Within r2SCAN+rVV10, the W interstitial (W_i) in cubic InAs [F-43m] is found to have a closest tungsten–arsenic distance, charge state +2 of 2.50 Å. Within r2SCAN+rVV10, the etch step *Al + *OH + HCl(g) + H2O(g) → *Al-Cl + H2O(g) + H2O(g) (HCl turning OH into H2O, with H2O as the proton's relay) on α-Al2O3(0001) hydroxylated to a bridging OH coverage of 15.3 nm⁻² (1.37 nm² cell) (remark: the saddle covers only a later part of the step; the saddle may be that of another motion) is found to have a ZPVE correction to the energy barrier measured from the first point of the pathway of -0.04 eV and a ZPE(TS) − ZPE(separated reactants) of 0.16 eV. Within r2SCAN+rVV10//rev-vdW-DF2, the reaction Ir(CH2CHCHCH2)(Cp)* → Ir(CH2CHCCH2)(Cp)* + H* on Ir(211) (remark: this method puts whole depositions too far uphill) is found to have a reaction energy with each species adsorbed separately of -1.39 eV. Within transition-state theory on PBE0-D3(BJ), the gas-phase reaction TiCp2Me2 + HF → TiCpMe2F + CpH (remark: not checked against measurements; the barrier from the reactants' complex may be much higher) is found to have a decadic logarithm of the rate per molecule (s⁻¹) at T = 200 °C with 100 Pa of the co-reactant of -4.0, a decadic logarithm of the rate per molecule (s⁻¹) at T = 300 °C with 100 Pa of the co-reactant of -2.8 and a decadic logarithm of the rate per molecule (s⁻¹) at T = 400 °C with 100 Pa of the co-reactant of -1.9. F_O in amorphous In-Ga-Zn-O (In:Ga:Zn = 2:3:1) (at an O site originally bonded to Ga at 1.85 Å, Ga at 2.02 Å, In at 2.09 Å, Fermi level at the conduction band minimum, against ½F2 and ½O2) was studied in DD-PBE0 (remark: a learned potential made the glass; not checked against measurements; one site in one model), where its formation energy of the defect in the +1 charge state equals -1.17 eV and its formation energy of the defect in the -1 charge state equals 0.57 eV. Within ωB97M-V/SMD//B3LYP-D4, the fourth transition state in the aqueous cleavage of the Si-N bond of Si(NHSiH3)3-NH2 (a cluster model of silicon nitride) by water (helped by H3PO4) (3 further explicit waters, etchant at 1 mol/L, associative path; at this point: 2 H transfers) is found to have a Wiberg bond index (WBI) for the Si-N bond to the departing group of 0.43, a net atomic charge of the silicon centre from intrinsic atomic orbitals of 1.69 e and an IAO partial charge of the leaving nitrogen atom of -0.74 e. the (10-15) surface of ruthenium covered with adsorbed ethylbenzene (1.35 nm² cell, PhEt: ethylbenzene) was studied in rev-vdW-DF2 (remark: not checked against measurements), where its mean energy of adsorption per adsorbed species at 0.7 nm⁻² (more negative = stronger binding, zero = unbound) equals -2.69 eV, its mean energy of adsorption per adsorbed species at 1.5 nm⁻² (more negative = stronger binding, zero = unbound) equals -2.60 eV, its mean energy of adsorption per adsorbed species at 2.2 nm⁻² (more negative = stronger binding, zero = unbound) equals -2.30 eV and its mean energy of adsorption per adsorbed species at 3.0 nm⁻² (more negative = stronger binding, zero = unbound) equals -2.07 eV. Interstitial N in Al3Sc [Pm-3m] (most stable site, N next to 4 Al and 2 Sc) was studied in r2SCAN, where its smallest ħω of the three localized N modes in a rigid host lattice equals 53 meV, its N vibrational energy ħω (middle of three modes, frozen host lattice) equals 53 meV and its highest vibrational mode energy ħω of N (host atoms fixed) equals 66 meV.